{"formula": "amorphous In-Zn oxide (In:Zn = 2:1)", "case": "In atom (bonded to 5 O at 2.13 to 2.28 Å), defect-free, quenched sample 6", "xc": "r2SCAN with semicore states", "remark": "such values missed their lab check, which had only other elements; a learned potential made the glass", "¹¹⁵In quadrupolar coupling constant C_Q [MHz]": 128}
{"formula": "amorphous In-Zn oxide (In:Zn = 5:1)", "case": "In atom (bonded to 5 O; to 6 O without the defect; 4.00 Å from the defect) at interstitial H (charge -1; as a hydroxyl; nearest metals Zn at 2.2 Å, In at 2.4 Å, In at 2.5 Å, In at 2.7 Å and In at 3.1 Å)", "xc": "r2SCAN", "remark": "such values missed their lab check, which had only other elements; a learned potential made the glass; the structure isn't a minimum in HSE06; it may ionize in a larger cell; metals trap two of the electrons, and in HSE06 such forms are almost never as stable as charge +1; includes a lasting rearrangement of the glass", "¹¹⁵In quadrupolar coupling constant C_Q [MHz]": 130, "quadrupolar asymmetry parameter ηQ": 0.48}